pristine molybdenum (110) substrate, surface Mo atom (bonded to 10 Mo, and to Cl and Hf of the adsorbate; 0.1 Å above the adsorbate-free surface's top heavy atom; one of 3 alike) beside the adsorbed product of the step HfCl4 → HfCl3* + Cl*, θ = 0.89 nm⁻² by PBEsol ΔSCF on r²SCAN+rVV10 geometries (remark: its lab check passed, but had no case like this; the product may have lower forms) → core-level Mo 3d5/2 binding energy (from the Fermi level, calibrated to one measured line) 227.77 eV, core-level Mo 3d5/2 binding-energy shift (relative to the substrate's own line) -0.12 eV